non-crystalline In-Ga oxide of metal composition In:Ga = 2:1, In atom (bonded to 6 O; to 5 O without the defect; 3.60 Å from the defect) at interstitial H (charge -1; as H on metal; nearest metals Ga at 1.7 Å, In at 2.2 Å, In at 2.8 Å, Ga at 2.9 Å and Ga at 3.1 Å) / LAK on r²SCAN geometries (remark: such values missed their lab check, which had only other elements; a learned potential made the glass; the structure isn't a minimum in HSE06; usually not the lowest form at this charge) / quadrupole coupling C_Q of ¹¹⁵In -170 MHz
non-crystalline In-Zn oxide of metal composition In:Zn = 5:1, In atom (bonded to 5 O; 3.95 Å from the defect) at an O vacancy (charge +2; the missing O was bonded to 3 In; nearest metals In at 2.3 Å, In at 2.4 Å, In at 2.4 Å, In at 3.2 Å and In at 3.5 Å) / LAK on r²SCAN geometries (remark: such values missed their lab check, which had only other elements; a learned potential made the glass) / quadrupole coupling C_Q of ¹¹⁵In -247 MHz
amorphous Ga-Zn oxide (Ga:Zn = 1:1), O atom (bonded to 1 Ga and 2 Zn; 2.89 Å from the defect) at interstitial H (charge -1; as H on metal; nearest metals Zn at 1.6 Å, Zn at 1.6 Å, Ga at 2.7 Å, Ga at 3.0 Å and Ga at 3.4 Å) / r2SCAN meta-GGA (remark: not checked against measurements; a learned potential made the glass; usually not the lowest form at this charge; includes a lasting rearrangement of the glass; without the cell's charged background, about 0.2 eV higher per unit of positive charge; with the core hole its sign may differ) / initial-state O 1s binding-energy shift (relative to its element's mean in the defect-free film) -0.36 eV / initial-state O 1s binding-energy shift (relative to the same atom without the defect) -0.06 eV
SiH$_{3}$OC(CH$_{3}$)(CHC(CH$_{3}$)(O))* → acac* + SiH$_{3}$* on Ir(100), acac: acetylacetonate / harmonic transition-state theory on r²SCAN+rVV10//rev-vdW-DF2 (remark: the same calculation in rev-vdW-DF2 missed its lab check on barriers; a lower, chelated state may have been missed; the path may rise further; it probably has a faster way to split; only an estimate, as no saddle converged; a reactant or product has no intact minimum; further bonds break past the saddle) / log10 of the forward rate constant in s⁻¹ (200 °C) 12.4 / log10 of the forward rate constant in s⁻¹ (300 °C) 12.3 / log10 of the forward rate constant in s⁻¹ (400 °C) 12.3
vitreous Si$_{4}$O$_{5}$N$_{2}$, reaction Si-N + HCl → Si-Cl + H-N of one molecule with one Si-N bond, a single 1.71 Å bond taken as typical, Si under attack has 1 Si–O and 3 Si–N bonds, leaving N bridges 3 Si with angles of 113° and 119° to the attacked bond / PBE0-D3(BJ) on r²SCAN+rVV10 geometries (remark: a learned potential made the glass; the attacked bond doesn't fully break) / calculated gap of the cell at Γ (in the product) 5.76 eV
clean ruthenium (10-10) surface, ordered monolayer of the phosphonic acid C4H11O3P (R-PO(OH)2 → RPO3H* + ½ H2, R = butyl), grafting density 4.36 molecules/nm², 1 per simulation cell / optB88-vdW on rev-vdW-DF2 geometries (remark: this kind of calculation missed its lab check; such changes were mostly too negative; noisy by about 0.05 eV) / change in work function on coating -1.51 eV
gaseous TaF3Cl, name: chlorotrifluorotantalum / binary-encounter-Bethe (BEB) theory on G0W0 levels//ωB97X-D3(BJ) (remark: not checked against measurements) / peak total electron-impact ionization cross section 10.8 Å² / electron energy at the peak of the ionization cross section 93 eV
layered hexagonal (held flat) Al0.75Sc0.25N with C on 4.17% of the anion sites and O on 4.17% of the anion sites, fully relaxed, single Al$_{36}$Sc$_{12}$C$_{2}$N$_{44}$O$_{2}$ SQS / DFT (PBEsol) (remark: not checked against measurements) / energy relative to the wurtzite phase 78.3 meV per formula unit
sixth transition state in the aqueous cleavage of the Si-O bond of Si(NH2)2(OH)-OSiH3 (a cluster model of silicon oxynitride) by HF with HCl, 3 further explicit waters, etchant at 1 mol/L, its parts already together, associative path; at this point: H transfer / B3LYP-D4/C-PCM / Si-O distance (bond to the leaving group) 1.868 Å / magnitude of the imaginary frequency 539 cm-1
GaN (wurtzite), Mg content 12.5% and W content 4.17% of cation sites, fully relaxed, single Ga$_{40}$Mg$_{6}$W$_{2}$N$_{48}$ SQS, single domain / DFT (PBEsol) (remark: not checked against measurements) / elastic constant C11 301 GPa / elastic constant C12 121 GPa / elastic constant C13 93 GPa / elastic constant C33 306 GPa / elastic constant C44 80 GPa
hexagonal titanium diboride [P6/mmm], C at a vacancy trap on the Ti sublattice, 3 B neighboring C, with off-lattice displacement of host B / r2SCAN meta-GGA (remark: rough, from a coarse k-mesh) / relaxation volume -3.0 Å³
(2×1)-reconstructed Si(100) surface with one H per dimer atom, of which 6.8 per nm² are then replaced with Br, recoil ejection of SiBr from the surface, recoil: 16.44 eV to whole SiBr, direction: outward normal, Si-Si bonds to surface: 3, depth of group's Si below highest atom: 2.10 Å, cell: 1.18 nm², temperature: 0 K, one trajectory / r²SCAN molecular dynamics / greatest force pulling the SiBr back 4.71 eV/Å / rise of the SiBr at the greatest force 1.28 Å / angle of its flight from the normal (as the SiBr comes clear) 7 degrees / kinetic energy of its lateral motion (as the SiBr comes clear) 0.09 eV / kinetic energy of its rotation and vibration (as the SiBr comes clear) 0.25 eV / kinetic energy of the slab (as the SiBr comes clear) 0.94 eV
zinc-blende SiGe [F-43m], vacancy of Ge next to interstitial O, an ordered alloy, net spin 1 μB at charge -1 and 0 μB at charge -2 / r2SCAN meta-GGA (remark: the same atoms are lower as another defect) / mass-weighted displacement ΔQ between the charge states (-1/-2) 2.27 amu^½ Å / largest displacement of an atom between the charge states (-1/-2) 0.13 Å
2H-tungsten disulfide [P6$_{3}$/mmc], carbon–carbon defect pair (C$_{\mathrm{S}}$–C$_{\mathrm{S}}$), 2H polytype, at the measured lattice, charge -1, D3h symmetry, local vibrational mode: the 2nd highest of 5, shared by the defect's C and C, 2-fold degenerate / RPBE / harmonic wavenumber 676 cm-1
H-covered Ge(111) surface, apart from the reacting sites, reaction I* + H* → HI(g) (recombinative desorption) at two neighbouring top atoms (Ge-I and Sn-H), 1.25 nm² simulation cell / rev-vdW-DF2//r²SCAN+rVV10 (remark: not checked against measurements) / reaction energy (to the separated products) 1.84 eV
diamond (110) face with all other surface sites capped by H atoms, reaction H(g) + Cl* → HCl(g) (abstraction by a radical) at a surface C atom, with an H-terminated C neighbour, 1.07 nm² supercell / ωB97M-V//r²SCAN+rVV10 (remark: not checked against measurements) / reaction energy (from the separated reactants to the separated products) -1.31 eV / reaction energy (from the separated reactants to the adsorbed products, before desorption) -1.53 eV / desorption energy of the gaseous product 0.22 eV
a Ge vacancy near the interface of GeO2 on Ge(001), 0.9 Å into the Ge from interface 1, at a site bonded to 2 Ge + 2 O / HISS (remark: one site in one model; one charge is only metastable; the defect moves or rebonds away from this site; includes a wider rearrangement of the stack; not converged with the cell's size; the same calculation in HSE06 missed its lab check) / transition level above valence band of Ge (0/-2) 1.03 eV / transition level above valence band of Ge (-2/-4) 1.19 eV / transition level above valence band of Ge (-3/-4) 1.18 eV
the gas-phase abstraction Ir(Me-amd)(CO)2 + NH2 → Ir(CH3NC(CH2)NCH3)(CO)2 + NH3, Me-amd: N,N'-dimethylacetamidinate / PBE0-D3(BJ)//ωB97X-D3(BJ) (remark: the same calculation in ωB97M-V missed its lab check on transition metals' reaction enthalpies) / reaction enthalpy at 298 K -49.6 kJ/mol
the gas-phase dissociative electron attachment e⁻ + Te(NH2)(NHtBu) → Te(NH2)⁻ + NHtBu / CCSD(T)//ωB97X-D3(BJ) (remark: not checked against measurements) / thermochemical threshold energy at 0 K 0.59 eV
monoclinic HfO2 [P21/c], S on O's site next to interstitial Cu, charge 0, spin 1/2, on the O site with 3 Hf at a mean 2.08 Å, about C1 symmetry, nucleus: Hf with 7 O at 2.03 to 2.29 Å, 4.4 Å from the atom with the most spin / DD-PBE0 on HSE06 geometries (remark: this charge is never the stable one) / net spin on the atom (in its Voronoi cell) 0.018 electrons
In-Ga-Zn oxide (amorphous, 1:1:4 metal atomic ratio), Zn atom (bonded to 3 O; to 4 O without the defect; 1.65 Å from the defect) at an O vacancy (charge 0; the missing O was bonded to 1 In and 3 Zn; nearest metals Zn at 1.5 Å, Zn at 1.6 Å, Zn at 1.6 Å, In at 2.4 Å and Zn at 3.6 Å) / HSE06 on r²SCAN geometries (remark: such values missed their lab check; a learned potential made the glass) / quadrupole coupling C_Q of ⁶⁷Zn -23.2 MHz
SiO$_{2}$/Si$_{0.75}$Ge$_{0.25}$(110) system with the in-plane lattice parameter fixed to that of Si, Si atom (bonded to 4 O at 1.57 to 1.74 Å; 2.3 Å from the defect's centre; 2.3 Å into the amorphous SiO2 from the interface) at interstitial H (charge +1; 1.2 Å into the amorphous SiO2 from the interface) in a stack / PBEsol ΔSCF on HSE06 geometries (remark: atoms' shifts narrowly missed their lab check; one small model of the interface; the frozen core made Si's shifts 12% too large in test molecules; includes this model's interface dipole) / core-level Si 2p binding-energy shift (relative to the mean line inside the Si0.75Ge0.25 without the defect) 4.39 eV / initial-state part of the Si 2p shift (relative to the mean line inside the Si0.75Ge0.25 without the defect) 2.40 eV / final-state (screening) part of the Si 2p shift (relative to the mean line inside the Si0.75Ge0.25 without the defect) 1.99 eV
α-cristobalite SiO$_{2}$(101) slab with 4.9 single Si–OH groups per square nanometer of surface, reaction O-Mg(C5H5)* + N2H4 → O-Mg(NHNH2)* + CpH (co-reactant's ligand exchange; following O-H* + MgCp2 → O-Mg(C5H5)* + CpH; the grafted Mg is bonded to one O and one OH of the surface), computational cell spanning 1.63 nm^2 / HSE06-D3(BJ)//r²SCAN+rVV10 (remark: r2SCAN+rVV10 missed its lab check on barriers; a lower path may exist) / activation barrier (from the adsorbed state) 1.16 eV / transition-state energy (relative to the separated reactants) 0.10 eV
4H-SiC [P63mc], Cu on Si's site, 4H polytype, charge -3, on the Si site with 4 C at 1.89 to 1.90 Å, atom: Si with 4 C at 1.80 to 1.91 Å, 3.0 Å from the defect / HSE06 ΔSCF on r²SCAN geometries (remark: such values missed their lab check; the frozen core may make Si's shifts 10 to 20% too large) / core-level Si 2p binding-energy shift (relative to the same site in the perfect crystal) -1.47 eV / core-level Si 2p binding-energy shift (relative to the mean over Si's sites in the perfect crystal) -1.45 eV